Computed values

Crystal  Symmetry  Case  Functional  Remark  Result  experimental value
La2S3  Pnma, orthorhombic  holes  r2SCAN + SOC  The undoped crystal's own electrons and holes change the coefficient by 10 μV/K or more up to 10¹⁸ per cm³ at 900 K, and the second set's often at heavier doping and lower temperature too. Those values hang on the gap, and on giving electrons and holes the same relaxation time. r2SCAN usually makes a gap too narrow. HSE06 gives these bands a gap of 1.68 eV  peak relaxation-time-normalized power factor at 300 K 16 ×10¹⁰ W/(m K² s); peak relaxation-time-normalized power factor at 600 K 28 ×10¹⁰ W/(m K² s); peak relaxation-time-normalized power factor at 900 K 33 ×10¹⁰ W/(m K² s)  -
MgCoCr4O8  F-43m, cubic  -  r2SCAN+U  -  Mg RMS displacement per axis at 298 K 0.069 angstrom; Co RMS displacement per axis at 298 K 0.067 angstrom; Cr RMS displacement per axis at 298 K 0.057 angstrom; O RMS displacement per axis at 298 K 0.067 angstrom  -
RbLiSe  P4/nmm  -  r2SCAN+rVV10 and r2SCAN  -  wavenumber ν̃ of the most intense IR line 264 cm^-1; integrated molar absorption coefficient of the strongest IR band 388 km/mol; total infrared absorption intensity 571 km/mol; largest ωLO among the polar modes 380 cm^-1  -
PtGe2  Pnnm, orthorhombic  -  PBEsol + SOC  -  plasma frequency along the a axis 3.8 eV; ħω_p,b 4.6 eV; ωp (E ∥ c) 3.4 eV  -
Ba2CaSeO6  Fm-3m, cubic  electrons  HSE06 + SOC  -  peak τ-scaled power factor σS²/τ at 300 K under the constraint abs(S) ≥ 100 μV K⁻¹ 2.9 ×10¹⁰ W/(m K² s); peak τ-scaled power factor σS²/τ at 600 K under the constraint abs(S) ≥ 100 μV K⁻¹ 7.8 ×10¹⁰ W/(m K² s); peak τ-scaled power factor σS²/τ at 900 K under the constraint abs(S) ≥ 100 μV K⁻¹ 22 ×10¹⁰ W/(m K² s)  -
SrCdGe  Pnma, orthorhombic  holes  HSE06 + SOC  -  peak relaxation-time-normalized power factor at 300 K 4.2 ×10¹⁰ W/(m K² s); peak relaxation-time-normalized power factor at 600 K 11 ×10¹⁰ W/(m K² s); peak relaxation-time-normalized power factor at 900 K 18 ×10¹⁰ W/(m K² s)  -
GeS2  I-42d, tetragonal  electrons  HSE06 + SOC  -  peak relaxation-time-normalized power factor at 300 K 11 ×10¹⁰ W/(m K² s); peak relaxation-time-normalized power factor at 600 K 34 ×10¹⁰ W/(m K² s); peak relaxation-time-normalized power factor at 900 K 54 ×10¹⁰ W/(m K² s)  -
SrAu2Al2  P4/nmm, tetragonal  -  DFT-r2SCAN  -  298 K rms displacement ⟨u_c²⟩^(1/2) of strontium atoms 0.099 angstrom; root-mean-square displacement of strontium perpendicular to the c axis at 298 K 0.097 angstrom; 298 K rms displacement ⟨u_c²⟩^(1/2) of gold atoms 0.107 angstrom; root-mean-square displacement of gold perpendicular to the c axis at 298 K 0.107 angstrom; 298 K rms displacement ⟨u_c²⟩^(1/2) of aluminum atoms 0.107 angstrom; root-mean-square displacement of aluminum perpendicular to the c axis at 298 K 0.106 angstrom  -
Fe(SeO4)F  P-1, triclinic  at a temperature of 300 K  r2SCAN+U  -  ω at 50% κph accumulation (100 nm grains) 69 cm^-1; ω at 90% κph accumulation (100 nm grains) 268 cm^-1  -
C6H4CuN6O2  P21/m  -  r2SCAN+rVV10  -  phonon free energy at 50 K 172 meV atom⁻¹; phonon free energy at 100 K 170 meV atom⁻¹; phonon free energy at 200 K 164 meV atom⁻¹; phonon free energy at 298 K 153 meV atom⁻¹; phonon free energy at 600 K 99 meV atom⁻¹; phonon free energy at 1000 K -14 meV atom⁻¹  -
Ca2SnVO6  P21/c  -  DFT-HSE06  -  high-frequency dielectric constant 4.46; refractive index 2.11; birefringence δ 0.051; reflectivity below the band gap 0.128; electronic dipole polarizability 14.8 Å³ per formula unit  -
SrCaMgSbAs  Cmc21, orthorhombic  -  r2SCAN and r2SCAN+rVV10  signs depend on the cell's orientation  purely electronic Pockels coefficient r33 0.81 pm/V; purely electronic Pockels coefficient r51 1.13 pm/V; purely electronic Pockels coefficient r23 -0.14 pm/V; purely electronic Pockels coefficient r13 1.08 pm/V; purely electronic Pockels coefficient r42 -0.14 pm/V  -
high-temperature clinoenstatite (MgSiO3)  C2/c, monoclinic  -  DFT-r2SCAN  -  high-frequency edge of the phonon DOS 1159 cm^-1; highest long-wavelength LO phonon frequency ωLO 1147 cm^-1; arithmetic mean of the phonon frequencies 497 cm^-1; first-moment Debye temperature 954 K; maximum phonon gap width Δω_max 129 cm^-1; vibrational energy at 0 K 92.5 meV atom⁻¹  MgSiO3 (phase not stated): Debye temperature 710 K
Sr2CuO2Cl2  I4/mmm, tetragonal  -  DFT-r2SCAN  -  average on-site force constant of Sr 105 N/m; average on-site force constant of Cu 191 N/m; average on-site force constant of O 130 N/m; average on-site force constant of Cl 56 N/m  -
In3PO4  P63  -  DFT-r2SCAN  -  phonon free energy at 50 K 60 meV atom⁻¹; phonon free energy at 100 K 55 meV atom⁻¹; phonon free energy at 200 K 35 meV atom⁻¹; phonon free energy at 298 K 8 meV atom⁻¹; phonon free energy at 600 K -114 meV atom⁻¹; phonon free energy at 1000 K -331 meV atom⁻¹  -
BaMnV2O8  C2/m  -  r2SCAN+U  has imaginary modes  most negative vibrational frequency of the lattice -36 cm^-1; high-frequency edge of the phonon DOS 983 cm^-1; highest long-wavelength LO phonon frequency ωLO 963 cm^-1  -